DFT results

NiCuAl2 in P4/mmm, on the lattice of NiPtAl2 / r²SCAN / total magnetic moment per atom: 0.00 μB/atom
As1 Ca1 Cl1 Mg1 in No. 166, pressurized to 3 GPa / HSE06+D3 / unit-cell edge length a: 4.253 Å / length of lattice vector c: 34.70 Å / mass density: 3.203 g/cm³ / average nearest-neighbour interatomic distance: 2.657 Å / minimum distance from Ca to its nearest neighbors: 2.723 Å / maximum first-shell Ca–neighbour separation r_max: 3.022 Å
TiNbP2 in R3m / HSE / ΔEf: -1.14 eV atom⁻¹
ZrAl2Ge in I4/mmm / MS1 / mean atomic volume: 17.3 A^3/atom
Co2 N1 in No. 58 / r²SCAN / maximum first-shell Co–neighbour separation r_max: 1.880 Å
B1 P1 Si2 in No. 122 / GGA-PBEsol / mean atomic volume: 15.1 A^3/atom
L12 TiCo₃ in No. 221, -1.2% equibiaxial strain in (111) / MN15-L (remark: doubtful) / total magnetic moment per atom: 0.68 μB/atom
Mn2Ga2S5 in P-3m1 / rVV10 (remark: not the ground state) / ΔEf: -0.69 eV atom⁻¹